Task: estimate the r²SCAN-D4//ωB97X-D3(BJ) result for the gas-phase dissociative ionization e⁻ + Zn(CH2SiMe3)Cl → ZnCl⁺ + CH2SiMe3 + 2 e⁻ (remark: not checked against measurements).
Answer: thermochemical reaction threshold ΔE(0 K) 12.19 eV

Task: estimate the RPBE//r²SCAN+rVV10 result for the reaction SiHSiH3(g) + H* → SiH2(SiH3)* (insertion in a surface bond) at a surface Ge atom on H-terminated Ge(001)-(2×1) (2.56 nm² slab cell) (remark: not checked against measurements; a structure isn't fully relaxed).
Answer: reaction energy from separated reactants to product -2.45 eV

Task: estimate the r2SCAN result for an In atom (bonded to 5 O at 2.06 to 2.22 Å) in amorphous In-Ga-Zn oxide (In:Ga:Zn = 5:1:3) (defect-free, quenched sample 4) (remark: such values missed their lab check, which had only other elements; a learned potential made the glass; the sign means little, as η is near 1).
Answer: ¹¹⁵In quadrupole coupling C_Q (eQV_zz/h) 269 MHz and quadrupolar asymmetry parameter η_Q 0.98

Q: What does r²SCAN + transition-state theory with r²SCAN vibrations give for Cu_Al-V_Al pair in Al₃Cu₂ (space group P-3m1, trigonal) (remark: this method missed its lab check on diffusion in compounds; its lowest form is Cu vacancy plus 2 × Cu on Al's site; a lower path may exist)?
A: The base-10 logarithm of the point-defect diffusivity (cm²/s) at 300 °C for migration within the basal plane is -12.5.